Computed values

We ran HSE06 on the Mn-F pair (Mn_Ga–F_i) in wurtzite GaN (charge +1, spin 1, about Cs symmetry, nucleus: N with 1 Mn at 1.91 Å and 3 Ga at 1.94 to 2.06 Å, 1.91 Å from the atom with the most spin) (remark: may be spin-contaminated) and found that its ¹⁴N isotropic hyperfine coupling constant is -4.41 MHz, its ¹⁴N anisotropic hyperfine constant b (A∥ = a + 2b) is -5.33 MHz, its ¹⁴N NQCC is 2.52 MHz, its asymmetry parameter η is 0.59, its local spin population from Voronoi analysis is -0.217 electrons and its site-projected net spin of s character (PAW sphere) is -0.007 electrons.

We ran r²SCAN on HSE06 geometries on interstitial N next to interstitial N in wurtzite AlN in P63mc (charge +1, spin 1/2, about C1 symmetry, nucleus: N with 1 N at 1.39 Å and 3 Al at 1.88 to 1.97 Å, 2.38 Å from the atom with the most spin) (remark: in a test radical the isotropic part was over 25% off the all-electron value) and found that its ¹⁴N isotropic hyperfine coupling constant is 5.74 MHz and its ¹⁴N anisotropic hyperfine constant b (A∥ = a + 2b) is 3.64 MHz.

When C on N's site next to interstitial H in BN in F-43m (charge -1, spin 1/2, about Cs symmetry, nucleus: N with 4 B at 1.55 to 1.56 Å, 3.61 Å from the atom with the most spin, mean of 2 alike) is calculated with HSE06 (remark: this charge is never the stable one), the ¹⁴N isotropic hyperfine coupling constant is 16.0 MHz, the ¹⁴N anisotropic hyperfine constant b (A∥ = a + 2b) is 0.47 MHz, the ¹⁴N NQCC is -0.28 MHz, the asymmetry parameter η is 0.05, the local spin population from Voronoi analysis is 0.012 electrons and the site-projected net spin of s character (PAW sphere) is 0.005 electrons.

We ran DD-PBE0 on HSE06 geometries on Hf on Si's site next to Mg on Si's site in β-Si3N4 in P63/m (charge -1, spin 1/2, about Cs symmetry, nucleus: N with 1 Si at 1.69 Å, 1 Hf at 1.98 Å and 1 Mg at 2.01 Å, with the most spin) and found that its ¹⁴N isotropic hyperfine coupling constant is 17.8 MHz, its ¹⁴N anisotropic hyperfine constant b (A∥ = a + 2b) is 34.8 MHz, its ¹⁴N NQCC is 5.74 MHz and its local spin population from Voronoi analysis is 0.742 electrons.